1. 4H-SiC (P63mc), O on C's site next to Si on C's site, 4H polytype, charge +1, spin 1/2, on the hexagonal site of C and the quasi-cubic site of C, about Cs symmetry: HSE06 hybrid DFT (remark: this charge is never the stable one) summed spin population Σρ(C) 0.19 electrons, summed spin population Σρ(O) 0.10 electrons, summed spin population Σρ(Si) 0.70 electrons